First-principles data

formula  system  theory  remark  initial-state oxygen 1s core-electron binding energy minus its mean value in the film without defects [eV]  initial-state O 1s core-level binding energy shift relative to the same atom in the defect-free structure [eV]
amorphous In-Zn mixed oxide with a molar In-to-Zn ratio of 2:1  O atom (bonded to 3 In and 1 Zn; 3.19 Å from the defect) at an O vacancy (charge 0; the missing O was bonded to 3 In and 1 Zn; nearest metals In at 2.0 Å, In at 2.1 Å, In at 2.5 Å, Zn at 2.8 Å and In at 3.0 Å)  r²SCAN  not checked against measurements; a learned potential made the glass; it may ionize in a larger cell; with the core hole its sign may differ  0.39  0.08
amorphous In-Ga-Zn oxide (In:Ga:Zn = 3:2:1)  O atom (of a hydroxyl; neighbours Zn at 2.04 Å (which has 5 O), Zn at 2.15 Å (3 O), In at 2.51 Å (6 O); H at 0.993 Å; 0.99 Å from the defect) at interstitial H (charge -1; as a hydroxyl; nearest metals Zn at 2.2 Å, Zn at 2.4 Å, Zn at 2.5 Å, In at 3.0 Å and In at 3.1 Å)  r²SCAN  not checked against measurements; a learned potential made the glass; the structure isn't a minimum in HSE06; it may ionize in a larger cell; metals trap two of the electrons, and in HSE06 such forms are almost never as stable as charge +1; without the cell's charged background, about 0.2 eV higher per unit of positive charge; with the core hole its sign may differ  0.33  0.76
amorphous In-Zn mixed oxide with a molar In-to-Zn ratio of 1:2  O atom (bonded to 1 In and 3 Zn; 2.76 Å from the defect) at an O vacancy holding one H (charge +1; as H on metal; the missing O was bonded to 2 In and 2 Zn; nearest metals Zn at 1.9 Å, In at 2.1 Å, In at 2.2 Å, Zn at 2.7 Å and Zn at 3.4 Å)  r²SCAN  not checked against measurements; a learned potential made the glass; includes a lasting rearrangement of the glass; without the cell's charged background, about 0.2 eV higher per unit of positive charge; with the core hole its sign may differ  0.27  -0.13
amorphous In-Zn mixed oxide with a molar In-to-Zn ratio of 5:1  O atom (bonded to 4 In; 3.37 Å from the defect) at an O vacancy holding two H (charge 0; as two H on metals; the missing O was bonded to 2 In and 1 Zn; nearest metals Zn at 2.0 Å, In at 2.2 Å, In at 2.5 Å, Zn at 2.7 Å and In at 3.5 Å)  r²SCAN  not checked against measurements; a learned potential made the glass; includes a lasting rearrangement of the glass; with the core hole its sign may differ  -0.24  -0.17
amorphous InGaZnO_x (In/Ga/Zn molar ratio 1/4/1)  O atom (bonded to 3 Ga; 2.88 Å from the defect) at interstitial H (charge +1; as a hydroxyl; nearest metals Ga at 2.4 Å, Ga at 2.4 Å, Ga at 2.8 Å, Zn at 2.9 Å and Ga at 3.0 Å)  r²SCAN  not checked against measurements; a learned potential made the glass; without the cell's charged background, about 0.2 eV higher per unit of positive charge; with the core hole its sign may differ  0.79  0.01
amorphous In-Ga-Zn oxide (In:Ga:Zn = 2:1:3)  O atom (bonded to 2 In and 2 Zn; 3.49 Å from the defect) at interstitial H (charge -1; as a hydroxyl; nearest metals Zn at 2.4 Å, Ga at 2.4 Å, In at 2.6 Å, In at 2.8 Å and Zn at 3.0 Å)  r²SCAN  not checked against measurements; a learned potential made the glass; metals trap two of the electrons, and in HSE06 such forms are almost never as stable as charge +1; without the cell's charged background, about 0.2 eV higher per unit of positive charge; with the core hole its sign may differ  0.22  0.07
amorphous In-Ga mixed oxide with a molar In-to-Ga ratio of 1:5  O atom (bonded to 1 In and 2 Ga; 2.87 Å from the defect) at an O vacancy (charge 0; the missing O was bonded to 3 Ga; nearest metals Ga at 1.5 Å, Ga at 1.6 Å, Ga at 2.3 Å, In at 3.5 Å and Ga at 3.7 Å)  r²SCAN  not checked against measurements; a learned potential made the glass; with the core hole its sign may differ  0.00  0.32
amorphous InGaZnO4 (cooled at 3 K/ps)  O atom (bonded to 1 In and 3 Zn; 3.73 Å from the defect) at interstitial H (charge +1; as a hydroxyl; nearest metals Ga at 2.2 Å, Zn at 2.4 Å, Zn at 2.4 Å, Zn at 2.5 Å and In at 2.7 Å)  r²SCAN  not checked against measurements; a learned potential made the glass; without the cell's charged background, about 0.2 eV higher per unit of positive charge; with the core hole its sign may differ  0.11  0.45